Simulation summary

Q: What does rev-vdW-DF2 give for a 2D form of tungsten(IV) oxide (P63/mmc) (number of layers: 4)?
A: The mean distance to the nearest neighbour is 2.051 Å, the height between the outermost atoms is 17.65 Å and the mean spacing of the layers is 5.056 Å.

Task: estimate the PBEsol result for a (11-20) slab of γ-molybdenum monocarbide (P-6m2) (slab thickness = 8.7 Å).
Answer: mean distance to the nearest neighbour 2.113 Å, distance between the film's outermost nuclei 7.047 Å and shortest distance between two atoms 2.019 Å

Task: estimate the PBEsol result for a (11-20) slab of ordered In0.25Ga0.5Sc0.25N (P3m1) (slab thickness = 6.7 Å).
Answer: mean distance to the nearest neighbour 1.945 Å, distance between the film's outermost nuclei 5.403 Å and shortest distance between two atoms 1.845 Å

Task: estimate the PBEsol result for the (110) surface of MgLiBi (F-43m) (4.6 Å film) (remark: doubtful: the cells may differ in a second way, such as a distortion that only some of them made, so their differences needn't come from the stated change).
Answer: mean distance to the nearest neighbour 2.827 Å, distance between the film's outermost nuclei 3.043 Å and shortest distance between two atoms 2.821 Å

Q: What does r2SCAN give for a (110) slab of antifluorite dilithium sulfide (Fm-3m) (slab thickness = 10.1 Å)?
A: The mean distance to the nearest neighbour is 2.411 Å and the distance between the film's outermost nuclei is 7.943 Å.

Task: estimate the PBEsol result for a (100) slab of ordered Sn0.5Si0.5O2 (I-4) (slab thickness = 5.3 Å).
Answer: mean distance to the nearest neighbour 1.712 Å and distance between the film's outermost nuclei 2.547 Å

Q: What does r2SCAN give for a (100) slab of FeB-type hafnium monosilicide (slab thickness = 13.7 Å)?
A: The mean distance to the nearest neighbour is 2.553 Å, the distance between the film's outermost nuclei is 12.07 Å and the shortest distance between two atoms is 2.422 Å.

Task: estimate the PBEsol result for the (100) surface of WCu (P4/nmm) (6.4 Å film).
Answer: mean distance to the nearest neighbour 2.458 Å, distance between the film's outermost nuclei 4.628 Å and shortest distance between two atoms 2.435 Å

Q: What does PBE give for the (11-20) surface of MnVBi2 (P-3m1) (8.4 Å film)?
A: The mean distance to the nearest neighbour is 2.781 Å, the distance between the film's outermost nuclei is 6.753 Å and the shortest distance between two atoms is 2.736 Å.

Task: estimate the PBEsol result for a (11-20) slab of CdMgO3Zn (P3m1) (slab thickness = 4.6 Å).
Answer: mean distance to the nearest neighbour 1.928 Å, distance between the film's outermost nuclei 3.645 Å and shortest distance between two atoms 1.811 Å

Task: estimate the PBE result for a (11-20) slab of AlInO3 (R3m) (slab thickness = 9.8 Å).
Answer: mean distance to the nearest neighbour 1.909 Å, distance between the film's outermost nuclei 8.801 Å and shortest distance between two atoms 1.726 Å

Q: What does PBEsol give for a (11-20) slab of AlAsIn2Sb2 (P3m1) (slab thickness = 6.6 Å)?
A: The mean distance to the nearest neighbour is 2.639 Å, the distance between the film's outermost nuclei is 5.241 Å and the shortest distance between two atoms is 2.423 Å.

Q: What does PBE give for a (100) slab of hafnium(IV) oxide (P42/nmc) (slab thickness = 7.2 Å)?
A: The mean distance to the nearest neighbour is 2.015 Å, the distance between the film's outermost nuclei is 5.662 Å and the shortest distance between two atoms is 2.002 Å.

Task: estimate the PBEsol result for a (110) slab of BiHfZn (P4/mmm) (slab thickness = 9.1 Å).
Answer: mean distance to the nearest neighbour 2.721 Å, distance between the film's outermost nuclei 8.086 Å and shortest distance between two atoms 2.392 Å

Q: What does PBE give for a (11-20) slab of ordered Hf0.75Zr0.25 (P-6m2) (slab thickness = 8.0 Å)?
A: The mean distance to the nearest neighbour is 3.030 Å, the distance between the film's outermost nuclei is 6.188 Å and the shortest distance between two atoms is 3.012 Å.

Task: estimate the PBE result for the (100) surface of MnP-type MoAs (Pnma) (9.1 Å film).
Answer: mean distance to the nearest neighbour 2.548 Å, distance between the film's outermost nuclei 8.161 Å and shortest distance between two atoms 2.509 Å